Crystal, Space group, System, Method, Remark, Result
CuAuGaAlTe4, I-4, -, HSE, -, theoretical band gap 1.25 eV
LiCu3Ti2O6, P63/mcm, -, r2SCAN+U, without LO-TO splitting, highest zone-center phonon frequency 772 cm-1
V4Mo2C5, C2/m, -, GGA-PBEsol, -, net magnetic moment 0.00 μB/atom
LaBiBr6, P-6, -, "r2SCAN with the gap of HSE06, with independent particles", -, film's extinction coefficient k at 193 nm 0.92; film's refractive index n at 193 nm 1.73
Ba3MgTe2S3, Imm2, (011) facet, r2SCAN+rVV10, -, surface energy 0.53 J/m2
CuAlAs4, P41, -, r²SCAN, -, volume 22.6 Å³/atom
W3MoRe2C6, P-6, -, r²SCAN, -, shear modulus 300 GPa; Young's modulus 723 GPa
NaLiTe6, P3m1, -, r2SCAN+rVV10, -, shear modulus 21 GPa; Young's modulus 54 GPa
SrLaAlSiO6, F-43m, temperature: 600, r²SCAN, -, lattice thermal conductivity in its best direction at 600 K by the Boltzmann equation in r2SCAN 6.61 W/(m K); mean lattice thermal conductivity with one isotope of each element at 600 K by the Boltzmann equation in r2SCAN 6.62 W/(m K); share of the heat-carrying phonons' scattering that is by four-phonon collisions at 600 K by the Boltzmann equation in r2SCAN 10.0 %; free path beyond which half of the heat is carried at 600 K by the Boltzmann equation in r2SCAN 9.3 nm; lattice thermal conductivity along a at 600 K by the Boltzmann equation in r2SCAN 6.61 W/(m K); lattice thermal conductivity along b at 600 K by the Boltzmann equation in r2SCAN 6.61 W/(m K)
BaAg4Cd, Cmmm, spin-orbit: if heavy, r²SCAN, -, "resistivity at 300 K of a square wire 8 nm wide in r2SCAN, with any correction for spin-orbit coupling 15.4 μΩ cm"
Hf2CoRhSb2, I-42d, "(102) facet, no spin", r²SCAN, -, ionization energy 4.12 eV
Be2PdSe2S, P-4m2, -, HSE, -, theoretical least direct gap 1.68 eV; theoretical band gap with spin-orbit coupling 1.34 eV